{"formula": "beta-molybdenum disilicide(0001) surface", "case": "6.6 Å film", "xc": "DFT (r2SCAN)", "remark": "doubtful: it includes the strain energy of another functional's geometry", "specific surface energy [J/m2]": 2.15}
{"formula": "MgIn", "sg": "P4/mmm", "case": "(110) surface, 13.9 Å film", "xc": "DFT (PBE)", "specific surface energy [J/m2]": 0.56}
{"formula": "rhombohedral cobalt aluminide (CoAl)", "sg": "R-3m, rhombohedral", "case": "(11-20) facet, 5.4 Å film", "xc": "CHGNet 0.3.0 (machine-learned potential)", "specific surface energy [J/m2]": 1.72}
{"formula": "natroxalate (NaCO2)", "case": "(001) facet, 20.8 Å film", "xc": "DFT (r2SCAN)", "specific surface energy [J/m2]": 1.90}
{"formula": "corundum vanadium sesquioxide(0001) surface", "sg": "R-3c, rhombohedral", "case": "4.7 Å film", "xc": "DFT (LDA)", "remark": "doubtful: it includes the strain energy of another functional's geometry", "specific surface energy [J/m2]": 2.18}
{"formula": "face-centered cubic palladium(111) surface", "case": "6.7 Å film", "xc": "DFT (PBE)", "remark": "doubtful: it includes the strain energy of another functional's geometry", "specific surface energy [J/m2]": 1.33, "lab value": "Pd (fcc, Fm-3m): mean surface energy = 2.1 J/m²"}
{"formula": "rhombohedral InAlPSb(11-20) surface", "sg": "R3m, rhombohedral", "case": "8.5 Å film", "xc": "revPBE", "remark": "doubtful: it includes the strain energy of another functional's geometry", "specific surface energy [J/m2]": 0.21}
{"formula": "Ti2Pt2GeSi", "sg": "R3m", "case": "(11-20) surface, 10.4 Å film", "xc": "optB86b-vdW", "remark": "doubtful: it includes the strain energy of another functional's geometry", "specific surface energy [J/m2]": 2.27}
{"formula": "orthorhombic intermetallic CoPt2Ni(110) surface", "sg": "Pmmm, orthorhombic", "case": "6.4 Å film", "xc": "BLYP", "remark": "doubtful: it includes the strain energy of another functional's geometry", "specific surface energy [J/m2]": 1.28}
{"formula": "BaAl2Te4", "sg": "I422", "case": "(100) surface, 16.9 Å film", "xc": "DFT (PBEsol)", "specific surface energy [J/m2]": 0.22}
{"formula": "WC-type niobium nitride(11-20) surface", "sg": "P-6m2, hexagonal", "case": "8.8 Å film", "xc": "DFT (PBEsol)", "specific surface energy [J/m2]": 3.22}
{"formula": "cubic intermetallic PtIn2(111) surface", "sg": "Fm-3m, cubic", "case": "11.0 Å film", "xc": "DFT (PBE)", "remark": "doubtful: it includes the strain energy of another functional's geometry", "specific surface energy [J/m2]": 0.75}